SrCu3O4 [No. 65], (111)-oriented surface, outermost layer O, subsurface Cu, O and SrCu, from the bulk band edges by DFT (r2SCAN) => EA 3.95 eV
Ni2Ga [No. 194], (0001)-oriented surface, outermost layer Ni, subsurface NiGa and, on the other side, outermost layer NiGa, subsurface Ni by DFT (r2SCAN) => average surface energy 1.82 J m⁻², mean direction-averaged surface stress (tensile positive) 1.0 N/m